| Crystal | Theory | Remark | Forward activation energy from the local minimum immediately preceding the transition state [eV] | Reverse activation energy relative to the adjacent product-side local minimum [eV] |
|---|---|---|---|---|
| the reaction Al(CH3)(Cp)* → Al(Cp)* + CH3* on θ-CuAl2(101) | non-spin-polarized r²SCAN+rVV10//rev-vdW-DF2 | the same calculation in rev-vdW-DF2 missed its lab check; these minima needn't be the lowest | 0.244 | 0.830 |
| CHCCHCC* → CHCCCC* + H* reaction on RuAl(110) | non-spin-polarized r²SCAN+rVV10//rev-vdW-DF2 | the same calculation in rev-vdW-DF2 missed its lab check; these minima needn't be the lowest | 1.492 | 0.658 |